We ran r²SCAN on Mg$_{2}$Zr$_{2}$CuAgAu$_{2}$ [P$\bar{4}$m2] and found that its intensity reflection coefficient at 450 nm is 40 %, its intensity reflection coefficient at 550 nm is 50 %, its intensity reflection coefficient at 633 nm is 48 % and its intensity reflection coefficient at 650 nm is 48 %. We ran r²SCAN on Sr$_{2}$Pd$_{3}$AgGe$_{4}$ [P$\bar{4}$m2] and found that its intensity reflection coefficient at 450 nm is 49 %, its intensity reflection coefficient at 550 nm is 66 %, its intensity reflection coefficient at 633 nm is 70 % and its intensity reflection coefficient at 650 nm is 71 %. When Y$_{2}$ScPt$_{2}$In$_{3}$ [Amm2] is calculated with r²SCAN, the intensity reflection coefficient at 450 nm is 50 %, the intensity reflection coefficient at 550 nm is 55 %, the intensity reflection coefficient at 633 nm is 59 % and the intensity reflection coefficient at 650 nm is 59 %. We ran r²SCAN on Sc$_{4}$GeCBi [Cmcm] and found that its intensity reflection coefficient at 450 nm is 42 %, its intensity reflection coefficient at 550 nm is 45 %, its intensity reflection coefficient at 633 nm is 43 % and its intensity reflection coefficient at 650 nm is 43 %. We ran r²SCAN on La$_{2}$Ge$_{5}$ [Cmmm] and found that its intensity reflection coefficient at 450 nm is 53 %, its intensity reflection coefficient at 550 nm is 54 %, its intensity reflection coefficient at 633 nm is 55 % and its intensity reflection coefficient at 650 nm is 55 %. When Sr$_{2}$Sc$_{2}$Si$_{2}$O [I4/mmm] is calculated with r²SCAN, the intensity reflection coefficient at 450 nm is 44 %, the intensity reflection coefficient at 550 nm is 37 %, the intensity reflection coefficient at 633 nm is 37 % and the intensity reflection coefficient at 650 nm is 39 %. We ran r²SCAN on GaAlGe [F$\bar{4}$3m] and found that its intensity reflection coefficient at 450 nm is 88 %, its intensity reflection coefficient at 550 nm is 89 %, its intensity reflection coefficient at 633 nm is 88 % and its intensity reflection coefficient at 650 nm is 87 %. When MgAg$_{2}$Ge [P4/mmm] is calculated with r²SCAN, the intensity reflection coefficient at 450 nm is 68 %, the intensity reflection coefficient at 550 nm is 65 %, the intensity reflection coefficient at 633 nm is 62 % and the intensity reflection coefficient at 650 nm is 62 %. We ran r²SCAN on RhZnGa$_{2}$ [Cmcm] and found that its intensity reflection coefficient at 450 nm is 47 %, its intensity reflection coefficient at 550 nm is 48 %, its intensity reflection coefficient at 633 nm is 56 % and its intensity reflection coefficient at 650 nm is 57 %. When Ba$_{2}$In$_{2}$Sn$_{5}$ [P4/mmm] is calculated with r²SCAN, the intensity reflection coefficient at 450 nm is 64 %, the intensity reflection coefficient at 550 nm is 66 %, the intensity reflection coefficient at 633 nm is 72 % and the intensity reflection coefficient at 650 nm is 73 %. We ran r²SCAN on BaMg$_{4}$Zn$_{4}$ [P4$_{2}$/nmc] and found that its intensity reflection coefficient at 450 nm is 71 %, its intensity reflection coefficient at 550 nm is 66 %, its intensity reflection coefficient at 633 nm is 66 % and its intensity reflection coefficient at 650 nm is 67 %. We ran r²SCAN on NbNiZn [Pmma] and found that its intensity reflection coefficient at 450 nm is 62 %, its intensity reflection coefficient at 550 nm is 59 %, its intensity reflection coefficient at 633 nm is 59 % and its intensity reflection coefficient at 650 nm is 59 %. When BaLaMg4Pt2 [Amm2] is calculated with r²SCAN, the intensity reflection coefficient at 450 nm is 51 %, the intensity reflection coefficient at 550 nm is 57 %, the intensity reflection coefficient at 633 nm is 58 % and the intensity reflection coefficient at 650 nm is 57 %. We ran r²SCAN on TiMnRuIr [F$\bar{4}$3m] and found that its intensity reflection coefficient at 450 nm is 58 %, its intensity reflection coefficient at 550 nm is 59 %, its intensity reflection coefficient at 633 nm is 55 % and its intensity reflection coefficient at 650 nm is 55 %. We ran r²SCAN on Ni$_{3}$Cu [P$\bar{6}$m2] and found that its intensity reflection coefficient at 450 nm is 65 %, its intensity reflection coefficient at 550 nm is 71 %, its intensity reflection coefficient at 633 nm is 70 % and its intensity reflection coefficient at 650 nm is 70 %. We ran r2SCAN+rVV10 on SrTi$_{8}$S$_{16}$ [P$\bar{3}$m1] and found that its intensity reflection coefficient at 450 nm is 24 %, its intensity reflection coefficient at 550 nm is 39 %, its intensity reflection coefficient at 633 nm is 36 % and its intensity reflection coefficient at 650 nm is 36 %. We ran r2SCAN+U on CaEu$_{2}$Cu$_{2}$O$_{6}$ [C2/c] and found that its intensity reflection coefficient at 450 nm is 17 %, its intensity reflection coefficient at 550 nm is 14 %, its intensity reflection coefficient at 633 nm is 13 % and its intensity reflection coefficient at 650 nm is 12 %. We ran r²SCAN on La2IrZn [Amm2] and found that its intensity reflection coefficient at 450 nm is 48 %, its intensity reflection coefficient at 550 nm is 51 %, its intensity reflection coefficient at 633 nm is 51 % and its intensity reflection coefficient at 650 nm is 51 %. When LaAu3Ga3 [Pmmn] is calculated with r²SCAN, the intensity reflection coefficient at 450 nm is 56 %, the intensity reflection coefficient at 550 nm is 54 %, the intensity reflection coefficient at 633 nm is 61 % and the intensity reflection coefficient at 650 nm is 62 %. When MgAg$_{2}$Bi [P4/mmm] is calculated with r²SCAN, the intensity reflection coefficient at 450 nm is 70 %, the intensity reflection coefficient at 550 nm is 69 %, the intensity reflection coefficient at 633 nm is 69 % and the intensity reflection coefficient at 650 nm is 68 %. We ran r²SCAN on Pd$_{8}$Ga$_{2}$Ge [Immm] and found that its intensity reflection coefficient at 450 nm is 58 %, its intensity reflection coefficient at 550 nm is 62 %, its intensity reflection coefficient at 633 nm is 63 % and its intensity reflection coefficient at 650 nm is 63 %. When Sr$_{2}$ScRh$_{4}$Sn$_{3}$ [P$\bar{4}$m2] is calculated with r²SCAN, the intensity reflection coefficient at 450 nm is 54 %, the intensity reflection coefficient at 550 nm is 47 %, the intensity reflection coefficient at 633 nm is 46 % and the intensity reflection coefficient at 650 nm is 47 %. When Y$_{2}$RuRh$_{3}$Si$_{4}$ [P$\bar{4}$m2] is calculated with r²SCAN, the intensity reflection coefficient at 450 nm is 42 %, the intensity reflection coefficient at 550 nm is 51 %, the intensity reflection coefficient at 633 nm is 53 % and the intensity reflection coefficient at 650 nm is 53 %. When RbKAu$_{2}$Te$_{2}$ [P$\bar{3}$m1] is calculated with r2SCAN+rVV10, the intensity reflection coefficient at 450 nm is 25 %, the intensity reflection coefficient at 550 nm is 23 %, the intensity reflection coefficient at 633 nm is 23 % and the intensity reflection coefficient at 650 nm is 23 %.